Computed values

| formula | method | remark | result |
|---|---|---|---|
| the reaction C2H2* → CHC* + H* on Ni(111) | r2SCAN+rVV10//rev-vdW-DF2 | the same calculation in rev-vdW-DF2 missed its lab check | activation barrier from the adsorbed reactant 1.13 eV; energy of the transition state relative to the gas-phase reactant -1.87 eV |
| CH2NH2(a) → CHNH2(a) + H(a) on NiSi(111)-Ni/Si | optB88-vdW//rev-vdW-DF2 | the same calculation in rev-vdW-DF2 missed its lab check | activation barrier from the adsorbed reactant 1.31 eV |
| elementary step Mo(NH3)Br3* → Mo(HBr)(NH2)Br2* on β-Mo2N(001) with Mo/N termination | r2SCAN+rVV10//rev-vdW-DF2 | the same calculation in rev-vdW-DF2 missed its lab check; may include the slab's own magnetism; the barrier may be far too high, as the path may not begin at the reactant's lowest pose; only an estimate, as no saddle converged | activation barrier from the adsorbed reactant 1.84 eV |
| decomposition of the HF adsorbate to F and H adatoms on ruthenium (0001) | r2SCAN+rVV10//rev-vdW-DF2 | the same calculation in rev-vdW-DF2 missed its lab check | activation barrier from the adsorbed reactant 0.36 eV; energy of the transition state relative to the gas-phase reactant 0.03 eV |
| scission of CH2N(CH2)CHC* into CH2N(CH)CHC* and H* on the (100) face of the δ phase of Ni2Si terminated by Ni (axes b < a < c) | RPBE//rev-vdW-DF2 | - | activation barrier from the adsorbed reactant 0.98 eV |
| Al(CH3)2(a) → Al(CH3)(a) + CH3(a), NiAl(110), Al/Ni termination | r2SCAN+rVV10//rev-vdW-DF2 | the same calculation in rev-vdW-DF2 missed its lab check | activation barrier from the adsorbed reactant 0.36 eV |
| dissociation of NH2NH* into NH2N* and H* on N-terminated ε-TaN(10-11) | rev-vdW-DF2 | this method missed its lab check | activation barrier from the adsorbed reactant 0.87 eV |
| ligand dissociation over Si-terminated NiSi2(111) (*Ni(CH3N(CH3)CH2C(CH3)O) → *Ni + *CH3N(CH3)CH2C(CH3)O) | RPBE//rev-vdW-DF2 | the surface itself rearranges; an earlier saddle may be higher | activation barrier from the adsorbed reactant 0.50 eV |